Computed values

1. bare amorphous Al2O3, surface Al atom (bonded to 4 O; 2.4 Å below the adsorbate-free surface's top heavy atom) beside intact adsorbed BCl3, coverage 0.90 per nm²: PBEsol ΔSCF on r²SCAN+rVV10 geometries (remark: its lab check passed, but had no case like this; one small patch, and a learned potential made the glass; at best metastable, as a reacted form is lower; a bond of the surface opens) XPS chemical shift of Al 2p3/2 from the substrate component 0.21 eV